Task: estimate the DFT (PBEsol) result for tetragonal NbTiHfGe (space group P4mm).
Answer: elastic Debye temperature 306.2 K